Q: What does GGA-PBEsol give for the band of the Si-O stretch of OH bonded to Si (mixed with the motion of the slab's own bonds; the higher in wavenumber of 2 such; 2 modes per cell) at the reacting site after the step O-HfCl3* + H2O → O-HfCl2(OH)* + HCl (earlier: HfCl4 binds at O-H and loses Cl as HCl) on α-cristobalite SiO₂(101) surface with 4.9 single silanol groups per nm² (1.6 nm² per periodic cell) (remark: not checked against measurements; the product may have lower forms; rough, from few k-points)?
A: The infrared intensity (per cell, summed over both in-plane directions) is 140 km/mol.